orthorhombic Mo2Ta3W(100) surface [Cmmm], 9.2 Å thick film
functional: HSEsol+SOC
work function Φ: 4.94 eV